First-principles data

formula; method; remark; conduction-band offset ΔEc [eV]
AlIn3P4 on AlGa3As2Sb2 at −0.5% strain, anion first; PBE; positive if it keeps its carrier in the second material; 0.323